Computed values

| formula | symmetry | method | net magnetization [Bohr magnetons per atom] |
|---|---|---|---|
| TlBe31AsTe31 | P1 | r2SCAN | 0.0 |